Simulation summary

Compound; Symmetry; System; experimental value; Theory; Computed E_gap [eV]
rhombohedral NbW4; R-3m, rhombohedral; -; -; GGA-PBE; 0.00
orthorhombic GeTiO3; Amm2, orthorhombic; pressure: 4 GPa; -; PBEsol+U; 2.21
tetragonal VFeNiSi; I-4m2, tetragonal; pressure: 16 GPa; -; GGA-PBE; 0.00
orthorhombic BiPSe4; Cmcm, orthorhombic; -; -; HSE06 hybrid DFT; 1.17
tetragonal YAgTe2; P-42_1m, tetragonal; uniaxially strained by +2% along [110], zero transverse strain; -; GGA-PBE; 0.90
cubic Li2CuSb; F-43m, cubic; +2% biaxial strain parallel to (001); -; HSE06 hybrid DFT; 0.84
2H-YCuO2; -; -; YCuO2 (phase not stated): optical gap = 3.5 eV; HSE06+D3(BJ)-ATM; 4.02
Pb4MgSnTe6; P-3m1; on the lattice of Pb4CdSnTe6; -; PBE0; 1.59